First-principles data

Al1 O4 W1 in C2/m was studied in r2SCAN+rVV10, where its calculated Kane energy at the minimum direct band gap equals 0.00 eV.

Ag3 H1 S2 in R-3m was studied in r2SCAN meta-GGA, where its calculated Kane energy at the minimum direct band gap equals 0.00 eV and its calculated offset of the absorption edge above Eg equals 0.57 eV.

As2 Be2 Mg1 in P-3m1 was studied in r2SCAN meta-GGA, where its calculated Kane energy at the minimum direct band gap equals 0.00 eV.

RbCuO in I4/mmm was studied in r2SCAN meta-GGA, where its calculated Kane energy at the minimum direct band gap equals 0.00 eV.

Ca1 F6 Te1 in P1 (gap: HSE06, wavelength: 589, thickness: 500) was studied in r2SCAN+rVV10, where its calculated Kane energy at the minimum direct band gap equals 1.14 eV.

Br2 Cl4 Si1 in P1 was studied in r2SCAN+rVV10, where its calculated Kane energy at the minimum direct band gap equals 2.00 eV.

Within r2SCAN+rVV10, Ba2 H2 N1 Na1 in P-3m1 is found to have a calculated Kane energy at the minimum direct band gap of 0.06 eV and a calculated offset of the absorption edge above Eg of 0.16 eV.

Within GGA-PBE, Ag1 La1 O1 Te1 in P4/nmm (gap: HSE06, wavelength: 589, thickness: 500) is found to have a calculated Kane energy at the minimum direct band gap of 3.40 eV.

Ac2CdO4 in I4/mmm was studied in r2SCAN meta-GGA, where its calculated Kane energy at the minimum direct band gap equals 0.00 eV.

Within r2SCAN meta-GGA, orthorhombic InS in Pnnm is found to have a calculated Kane energy at the minimum direct band gap of 4.04 eV and a calculated offset of the absorption edge above Eg of 0.72 eV.

cubic Sc2O3 in Ia-3 (gap: HSE06, wavelength: 589, thickness: 500) was studied in r2SCAN+rVV10, where its calculated Kane energy at the minimum direct band gap equals 0.00 eV.

As1 P1 Si1 Zn1 in I212121 was studied in r2SCAN+rVV10, where its calculated Kane energy at the minimum direct band gap equals 0.02 eV.